r2SCAN+rVV10 predicts that a cluster of 2 Mg atoms on the clean rutile TiO2(110) surface (minimum-energy configuration found, non-reacted with the surface) (remark: this method missed its lab check; depends on the slab's thickness) has an Eb/n relative to isolated adatoms (positive = attractive) of 0.07 eV, an energy cost of splitting off one atom as an isolated adatom of 0.15 eV, a formation energy per metal atom (reference: bulk metal) of -0.73 eV and an energy released per atom on forming the adsorbed cluster from free gas-phase atoms (positive if exothermic) of 2.54 eV.
r2SCAN+rVV10 gives a 5-atom Nb cluster on monolayer MoSe2 (lowest form found, unreacted with the surface) (remark: this method missed its lab check) an Eb/n relative to isolated adatoms (positive = attractive) of 2.06 eV, an energy cost of splitting off one atom as an isolated adatom of 3.11 eV, a formation energy per metal atom (reference: bulk metal) of 2.53 eV and an energy released per atom on forming the adsorbed cluster from free gas-phase atoms (positive if exothermic) of 4.23 eV.
PBEsol gives Au_5 cluster on the hydroxylated (-111) surface of monoclinic HfO2 with 2.3 nm⁻² terminal OH and 2.3 nm⁻² bridging OH (minimum-energy configuration found, non-reacted with the surface) (remark: the same calculation in r2SCAN+rVV10 missed its lab check) an Eb/n relative to isolated adatoms (positive = attractive) of 1.45 eV, an energy cost of splitting off one atom as an isolated adatom of 1.05 eV, a formation energy per metal atom (reference: bulk metal) of 1.26 eV, an energy released per atom on forming the adsorbed cluster from free gas-phase atoms (positive if exothermic) of 2.48 eV and a fragmentation energy into adsorbed clusters of 3 and 2 atoms of 1.02 eV.
PBEsol gives a 3-atom Cu cluster on Si(111), with one CH3 on each top Si atom (lowest form found, unreacted with the surface) (remark: the same calculation in r2SCAN+rVV10 missed its lab check; an atom lies within the surface; may include a change of the surface itself; the lowest form lies wholly beneath the top layer; a much lower form may have been missed; rests on an intact structure that is metastable against reacting with the surface; the flat form may be barely stable, or a saddle; the flat form isn't level) an Eb/n relative to isolated adatoms (positive = attractive) of 0.08 eV and an energy cost of splitting off one atom as an isolated adatom of 0.21 eV.